Formula; Space group; Functional; Result
PrP; Fm-3m; r2SCAN+rVV10; "imaginary dielectric function ε2 (interband only) at 3 eV 8.6; imaginary dielectric function ε2 (interband only) at 5 eV 8.6"
Zr₂Fe₂Al; Cmmm, no. 65; r2SCAN; "imaginary dielectric function ε2 (interband only) at 0.5 eV 49; imaginary dielectric function ε2 (interband only) at 0.75 eV 38; imaginary dielectric function ε2 (interband only) at 1 eV 33; imaginary dielectric function ε2 (interband only) at 1.25 eV 28; imaginary dielectric function ε2 (interband only) at 1.5 eV 27; imaginary dielectric function ε2 (interband only) at 2 eV 28"
CaPtAuSb₂; P2₁/m, no. 11; r2SCAN; "imaginary dielectric function ε2 (interband only) at 3 eV 12; imaginary dielectric function ε2 (interband only) at 5 eV 6.6"
Ti₄ZnC₂Bi; P6̄m2, no. 187; r2SCAN; "imaginary dielectric function ε2 (interband only) at 3 eV 12; imaginary dielectric function ε2 (interband only) at 5 eV 11"
Sc₂ZnB₆; Pbam, no. 55; r2SCAN; "imaginary dielectric function ε2 (interband only) at 0.5 eV 46; imaginary dielectric function ε2 (interband only) at 0.75 eV 32; imaginary dielectric function ε2 (interband only) at 1 eV 21; imaginary dielectric function ε2 (interband only) at 1.25 eV 22; imaginary dielectric function ε2 (interband only) at 1.5 eV 15; imaginary dielectric function ε2 (interband only) at 2 eV 11"
Cr3Si-type Ti₃Pt; -; r2SCAN; "imaginary dielectric function ε2 (interband only) at 0.5 eV 65; imaginary dielectric function ε2 (interband only) at 0.75 eV 60; imaginary dielectric function ε2 (interband only) at 1 eV 46; imaginary dielectric function ε2 (interband only) at 1.25 eV 50; imaginary dielectric function ε2 (interband only) at 1.5 eV 43; imaginary dielectric function ε2 (interband only) at 2 eV 25"
cubic Laves phase SrPd2; Fd-3m; r2SCAN; "imaginary dielectric function ε2 (interband only) at 3 eV 9.8; imaginary dielectric function ε2 (interband only) at 5 eV 5.5"
Ag4Au2In; C2/m; r2SCAN; "imaginary dielectric function ε2 (interband only) at 3 eV 4.9; imaginary dielectric function ε2 (interband only) at 5 eV 3.7"
Pa₂InSb₃; P4̄m2, no. 115; r2SCAN+rVV10; "imaginary dielectric function ε2 (interband only) at 3 eV 11; imaginary dielectric function ε2 (interband only) at 5 eV 12"
La₃PdAu₃; Imm2, no. 44; r2SCAN; "imaginary dielectric function ε2 (interband only) at 3 eV 9.4; imaginary dielectric function ε2 (interband only) at 5 eV 6.6"
1T-PdS₂; -; r2SCAN+rVV10; "imaginary dielectric function ε2 (interband only) at 0.5 eV 6.9; imaginary dielectric function ε2 (interband only) at 0.75 eV 22; imaginary dielectric function ε2 (interband only) at 1 eV 44; imaginary dielectric function ε2 (interband only) at 1.25 eV 49; imaginary dielectric function ε2 (interband only) at 1.5 eV 30; imaginary dielectric function ε2 (interband only) at 2 eV 27"
TbNiC2; Amm2; r2SCAN; "imaginary dielectric function ε2 (interband only) at 0.5 eV 3.8; imaginary dielectric function ε2 (interband only) at 0.75 eV 4.5; imaginary dielectric function ε2 (interband only) at 1 eV 5.3; imaginary dielectric function ε2 (interband only) at 1.25 eV 6.7; imaginary dielectric function ε2 (interband only) at 1.5 eV 11; imaginary dielectric function ε2 (interband only) at 2 eV 17"
CaLaPd₅Si₂; P4/mmm, no. 123; r2SCAN; "imaginary dielectric function ε2 (interband only) at 0.5 eV 45; imaginary dielectric function ε2 (interband only) at 0.75 eV 35; imaginary dielectric function ε2 (interband only) at 1 eV 33; imaginary dielectric function ε2 (interband only) at 1.25 eV 20; imaginary dielectric function ε2 (interband only) at 1.5 eV 26; imaginary dielectric function ε2 (interband only) at 2 eV 18"
V₇Ge; Pm3̄, no. 200; r2SCAN; "imaginary dielectric function ε2 (interband only) at 3 eV 23; imaginary dielectric function ε2 (interband only) at 5 eV 11"
Sc2Ni3Ge; R-3m; r2SCAN; "imaginary dielectric function ε2 (interband only) at 3 eV 12; imaginary dielectric function ε2 (interband only) at 5 eV 7.3"
Ca₄LaGa₅; P4/mmm, no. 123; r2SCAN; "imaginary dielectric function ε2 (interband only) at 3 eV 9.3; imaginary dielectric function ε2 (interband only) at 5 eV 3.8"
Ta2Ni3Si; R-3m; r2SCAN; "imaginary dielectric function ε2 (interband only) at 3 eV 15; imaginary dielectric function ε2 (interband only) at 5 eV 11"
SnSb₃; Pmm2, no. 25; r2SCAN+rVV10; "imaginary dielectric function ε2 (interband only) at 0.5 eV 71; imaginary dielectric function ε2 (interband only) at 0.75 eV 50; imaginary dielectric function ε2 (interband only) at 1 eV 48; imaginary dielectric function ε2 (interband only) at 1.25 eV 72; imaginary dielectric function ε2 (interband only) at 1.5 eV 52; imaginary dielectric function ε2 (interband only) at 2 eV 30"
La₃Cu₃Ga₂; Cmcm, no. 63; r2SCAN; "imaginary dielectric function ε2 (interband only) at 0.5 eV 70; imaginary dielectric function ε2 (interband only) at 0.75 eV 58; imaginary dielectric function ε2 (interband only) at 1 eV 43; imaginary dielectric function ε2 (interband only) at 1.25 eV 33; imaginary dielectric function ε2 (interband only) at 1.5 eV 28; imaginary dielectric function ε2 (interband only) at 2 eV 18"
Y₃Ni₄Al₂; C2/m, no. 12; r2SCAN; "imaginary dielectric function ε2 (interband only) at 3 eV 10; imaginary dielectric function ε2 (interband only) at 5 eV 5.7"
Sc₅Ir₄Zn; P4/mmm, no. 123; r2SCAN; "imaginary dielectric function ε2 (interband only) at 3 eV 7.6; imaginary dielectric function ε2 (interband only) at 5 eV 18"
SrMgPtAg; R3m; r2SCAN; "imaginary dielectric function ε2 (interband only) at 3 eV 8.1; imaginary dielectric function ε2 (interband only) at 5 eV 2.8"
Sc2Ni12Si7; P-3; r2SCAN; "imaginary dielectric function ε2 (interband only) at 0.5 eV 78; imaginary dielectric function ε2 (interband only) at 0.75 eV 65; imaginary dielectric function ε2 (interband only) at 1 eV 43; imaginary dielectric function ε2 (interband only) at 1.25 eV 26; imaginary dielectric function ε2 (interband only) at 1.5 eV 20; imaginary dielectric function ε2 (interband only) at 2 eV 18"
BaNi5Si3; Cmcm; r2SCAN; "imaginary dielectric function ε2 (interband only) at 0.5 eV 67; imaginary dielectric function ε2 (interband only) at 0.75 eV 48; imaginary dielectric function ε2 (interband only) at 1 eV 35; imaginary dielectric function ε2 (interband only) at 1.25 eV 29; imaginary dielectric function ε2 (interband only) at 1.5 eV 26; imaginary dielectric function ε2 (interband only) at 2 eV 18"